Task: estimate the result of a collision-limit estimate on PBE0-D3(BJ) for the gas-phase reaction LaCp2(SMe) → LaCp2 + SMe (remark: not checked against measurements).
Answer: log₁₀ of the upper-bound high-pressure-limit rate coefficient in s⁻¹ at 200 °C -20.2, log₁₀ of the upper-bound high-pressure-limit rate coefficient in s⁻¹ at 300 °C -13.3 and log₁₀ of the upper-bound high-pressure-limit rate coefficient in s⁻¹ at 400 °C -8.5

Q: What does DD-PBE0 on HSE06 geometries give for the vacancy–calcium complex (V_O–Ca_Y) in cubic O3Y2 (space group Ia-3, cubic) (charge 0, spin 1/2, on the Y site with 6 O at a mean 2.28 Å, about C1 symmetry, nucleus: O with 4 Y at 2.22 to 2.36 Å, 2.22 Å from the atom with the most spin)?
A: The a_iso(¹⁷O) is -11.6 MHz, the ¹⁷O dipolar hyperfine coupling T (A∥ = a_iso + 2T) is -2.92 MHz, the nuclear quadrupole coupling constant of ¹⁷O is 0.82 MHz and the ∫(ρ↑ − ρ↓) dV over the atom's Voronoi cell is 0.048 electrons.

Task: estimate the r2SCAN result for the tin–beryllium complex (Sn_In–Be_In) in zinc-blende InP (space group F-43m, cubic) (charge 0, Cs symmetry, atom: the defect's Be, with 4 P as neighbours).
Answer: highest single-atom vibrational wavenumber with all other atoms frozen 428 cm^-1, Einstein wavenumber along the intermediate principal axis (all other atoms fixed) 418 cm^-1 and lowest vibrational wavenumber from the single-atom partial Hessian (all other atoms frozen) 378 cm^-1

Task: estimate the r2SCAN result for an O atom (bonded to 3 Ga; 3.79 Å from the defect) at interstitial H (charge +1; as a hydroxyl; nearest metals Ga at 2.4 Å, Ga at 2.4 Å, Ga at 2.7 Å, In at 3.1 Å and Ga at 3.1 Å) in amorphous mixed oxide of indium, gallium and zinc in the atomic proportions 1:4:1 (remark: not checked against measurements; a learned potential made the glass; without the cell's charged background, about 0.2 eV higher per unit of positive charge; with the core hole its sign may differ).
Answer: initial-state ΔBE(O 1s) vs. the O mean in the defect-free film -0.21 eV and change in the atom's initial-state O 1s binding energy on introducing the defect 0.22 eV

Task: estimate the HSE06//r²SCAN+rVV10 result for the reaction N(surface) + 3/2 F2(g) → 3 F(surface) + 1/2 N2(g) on F-substituted AlN(0001) (6.0 N per nm² → 3 F each, F/Al_top = 3/4) (1.00 nm² cell) (remark: not checked against measurements; a rebuilt layer, which a real surface needn't reach; the polar slab has an unscreened field).
Answer: coverage-averaged reaction energy, 0 → this coverage -11.50 eV

Q: What does HSE06 on r²SCAN geometries give for an O atom (bonded to 2 Ga and 1 Zn at 1.86 to 1.98 Å) in amorphous mixed oxide of indium, gallium and zinc in the atomic proportions 1:2:1 (defect-free, quenched sample 7) (remark: such values missed their lab check; a learned potential made the glass)?
A: The C_Q(¹⁷O) is 5.60 MHz.

Task: estimate the RPBE ΔSCF on r²SCAN+rVV10 geometries result for an N atom (bonded to 2 C and Ta, and to Ru of the surface; one of 3 alike) of intact adsorbed Ta(NMe2)5 on clean Ru(0001) surface (coverage 0.99 per nm²) (remark: not checked against measurements; at best metastable, as a reacted form is lower).
Answer: core-level N 1s binding-energy shift (relative to N bonded to 2 C and Ta in gaseous Ta(NMe2)5, a mean over 5 such atoms, after adding the adsorbate-free surface's work function) 0.41 eV

Q: What does r2SCAN give for an O atom (bonded to 1 In and 2 Ga at 1.82 to 2.10 Å) in amorphous mixed oxide of indium, gallium and zinc in the atomic proportions 3:2:1 (defect-free, quenched sample 4) (remark: such values missed their lab check; a learned potential made the glass)?
A: The C_Q(¹⁷O) is 4.82 MHz and the EFG asymmetry parameter η is 0.69.

Q: What does r2SCAN give for the nitrogen–nitrogen complex (N_O–N_O) in wurtzite OZn (charge -1, Cs symmetry)?
A: The ⟨d(N–Zn)⟩ (4 neighbors, defect N with the smaller minimum N–Zn distance) is 1.937 Å, the average N–Zn bond length (4 bonds) for the defect N atom farther from its nearest Zn is 1.934 Å and the net μ_spin is 1 μB.

Q: What does PBEsol on HSE06 geometries give for copper incorporated on the boron sublattice in cubic BN (space group F-43m, cubic) (charge +1, spin 3/2, about Td symmetry, nucleus: B with 4 N at 1.56 to 1.57 Å, 3.62 Å from the atom with the most spin, mean of 6 alike)?
A: The isotropic hyperfine parameter a for ¹¹B is -0.30 MHz, the axial part b of the boron-11 hyperfine tensor (where A∥ = a + 2b) is 0.32 MHz, the nuclear quadrupole coupling constant of ¹¹B is -0.06 MHz and the ∫(ρ↑ − ρ↓) dV over the atom's Voronoi cell is 0.000 electrons.

Task: estimate the rev-vdW-DF2 with HSE06 band edges result for Pd on Mg's site in MgZn3Se4 (space group P-43m) (an ordered alloy, with the pure elements as reservoirs) (remark: not checked against measurements).
Answer: E_form (E_F at midgap) 3.60 eV and most stable charge state with the Fermi level at midgap 0.00 e

Task: estimate the HSE06 result for technetium incorporated on the gallium sublattice in monoclinic Ga2O3 (charge +1, spin 3/2, on the Ga site with 6 O at a mean 2.00 Å, about Cs symmetry, nucleus: Ga with 4 O at 1.82 to 1.89 Å, 3.45 Å from the atom with the most spin, mean of 2 alike).
Answer: ⁶⁹Ga quadrupolar coupling constant C_Q 20.9 MHz, EFG asymmetry parameter η 0.32, ∫(ρ↑ − ρ↓) dV over the atom's Voronoi cell 0.003 electrons, l = 0 projected spin population in the atom's PAW sphere 0.002 electrons, local p-channel spin population (PAW-sphere projection) 0.002 electrons and d-orbital spin population in the atom's PAW sphere 0.001 electrons

Q: What does r2SCAN give for an O atom (bonded to 1 In, 1 Ga and 2 Zn; 3.58 Å from the defect) at an O vacancy holding one H (charge -1; as H on metal; the missing O was bonded to 2 In and 2 Zn; nearest metals Zn at 1.5 Å, In at 1.7 Å, Zn at 2.1 Å, In at 2.5 Å and In at 3.5 Å) in amorphous In-Ga-Zn oxide (In:Ga:Zn = 2:1:3) (remark: not checked against measurements; a learned potential made the glass; it may ionize in a larger cell; metals trap two of the electrons, and in HSE06 such forms are almost never as stable as charge +1; without the cell's charged background, about 0.2 eV higher per unit of positive charge; with the core hole its sign may differ)?
A: The initial-state ΔBE(O 1s) vs. the O mean in the defect-free film is 0.39 eV and the change in the atom's initial-state O 1s binding energy on introducing the defect is 0.05 eV.

Task: estimate the harmonic transition-state theory on RPBE//rev-vdW-DF2 result for the formation of Ir(CH2CHCH2)2* and CH2CHCH2* from Ir(CH2CHCH2)3* on the (211) facet of Ir already carrying 2.2 CH2CHCH2* per nm² (1.82 nm² cell) (remark: may be too fast, as any rise to the separated fragments isn't counted).
Answer: log10 of the reactive sticking coefficient at 300 °C, neglecting site blocking by the layer -16.3

Task: estimate the RPBE//rev-vdW-DF2 result for SiHI2(ads) on Si-terminated t-MoSi2(112) (F precoverage = 14.5 nm⁻²) (1.24 nm² cell) (remark: the same calculation in rev-vdW-DF2 missed its lab check on clean surfaces; the surface itself rearranges; the layer rearranges into a higher form than its reference, and a lower one may exist; an adsorbed state may be short-lived; the layer has a lower arrangement that the search missed; may include a further rebuilding of the surface).
Answer: formation energy E_f with respect to gaseous HI, SiH4 and H2 0.04 eV and ΔΔE_ads vs. clean surface (positive = weaker binding) 1.80 eV

Q: What does RPBE give for a C dangling bond (backed by three Si) near the interface of SiO2 on the polar faces of 4H-SiC (model 2) (0.8 Å into the 4H-SiC from interface 2, the C face, (000-1), of 4H-SiC against SiO2, total charge 0, reaction: C• + H2 → C-H + H) (remark: one path at one site in one model; the same calculation in HSE06 missed its lab check)?
A: The energy difference between final and initial states, E_f − E_i is -0.16 eV.

Q: What does r²SCAN+rVV10 give for a surface W atom (bonded to 10 W, and to 2 C of the adsorbate; 0.1 Å above the adsorbate-free surface's top heavy atom; one of 2 alike) beside intact adsorbed Pt(MeCp)Me3 on clean W(110) surface (coverage 0.88 per nm²) (remark: partly dissociated, with a bond stretched by over 18%; at best metastable, as a reacted form is lower)?
A: The minimum bond distance r_min(W–W) is 2.73 Å, the d_max(W–W) is 3.22 Å, the shortest W–C bond length to the adsorbate is 2.25 Å and the d_max(W–C) to the adsorbate is 2.63 Å.

Q: What does BEEF-vdW on rev-vdW-DF2 geometries give for an ordered monolayer of the carboxylic acid C7H6O2 (R-COOH → RCOO* + H*, R = phenyl, H* on a surface anion) on bare RuO2(110) surface (remark: not checked against measurements; r2SCAN+rVV10's magnetism here may be an artefact; a small difference, which magnifies errors; at one density or more, without spin, though the layer may be magnetic)?
A: The incremental reaction energy per added molecule (2.55 → 3.40 nm⁻², negative if exothermic) is -1.1 eV.

Task: estimate the PW6B95-D3(BJ)//ωB97X-D3(BJ) result for the reactant complex of the gas-phase protolysis TaH2Cp2Cl + HCl → TaHCp2Cl2 + H2 (singlet) (remark: not checked against measurements).
Answer: relative enthalpy ΔH at 298 K (isolated reactants taken as zero) -31.1 kJ mol⁻¹

Task: estimate the r2SCAN result for an O atom (bonded to 1 In and 3 Zn; 3.34 Å from the defect) at an O vacancy with one H 3.4 Å away (charge -1; as H on metal; the missing O was bonded to 1 Ga and 2 Zn; the metals nearest to the vacant site are Zn at 1.6 Å, Zn at 1.7 Å, Zn at 2.1 Å, Zn at 2.2 Å and Zn at 3.3 Å) in amorphous mixed oxide of indium, gallium and zinc in the atomic proportions 1:1:4 (remark: not checked against measurements; a learned potential made the glass; it may ionize in a larger cell; metals trap two of the electrons, and in HSE06 such forms are almost never as stable as charge +1; includes a lasting rearrangement of the glass; without the cell's charged background, about 0.2 eV higher per unit of positive charge; with the core hole its sign may differ).
Answer: initial-state ΔBE(O 1s) vs. the O mean in the defect-free film 0.15 eV and change in the atom's initial-state O 1s binding energy on introducing the defect -0.25 eV

Q: What does PBE0-D3(BJ)//ωB97X-D3(BJ) give for the gas-phase silylation MoH2Cp2 + Si2Cl6 → MoH(SiCl3)Cp2 + SiHCl3 (remark: not checked against measurements)?
A: The reaction enthalpy ΔH_r (298 K) is -83.1 kJ mol⁻¹.

Task: estimate the ωB97X-D3(BJ) result for gaseous ZrCl3(hmds)⁺ (doublet, cation of: (bis(trimethylsilyl)amido)trichlorozirconium).
Answer: zero point energy (ZPE) 6.365 eV

Q: What does r2SCAN give for Mg on Si's site next to P on Si's site in alpha-quartz SiO2 (space group P3221) (net spin 0 μB at charge +1 and 1 μB at charge 0, in a metastable form at charge 0) (remark: it has rearranged away from the named sites; the spin is unsure; one charge would lose its carrier to a band; this method missed its lab check)?
A: The trap level E_t − E_v (1+/0) is -0.03 eV and the trap depth E_c − E_t (1+/0) is 6.63 eV.

Q: What does r2SCAN give for a Zn atom (bonded to 3 O; to 4 O without the defect; 2.29 Å from the defect) at an O vacancy holding one H (charge -1; as H on metal; the missing O was bonded to 4 Zn; nearest metals Zn at 1.7 Å, Zn at 2.0 Å, Zn at 2.3 Å, Zn at 2.7 Å and Zn at 3.3 Å) in a-Ga-Zn-O (cation ratio Ga:Zn = 1:2) (remark: not checked against measurements; a learned potential made the glass; it may ionize in a larger cell; metals trap two of the electrons, and in HSE06 such forms are almost never as stable as charge +1; includes a lasting rearrangement of the glass; without the cell's charged background, about 0.2 eV higher per unit of positive charge; with the core hole its sign may differ)?
A: The initial-state ΔBE(Zn 1s) vs. the Zn mean in the defect-free film is 0.89 eV and the change in the atom's initial-state Zn 1s binding energy on introducing the defect is 0.70 eV.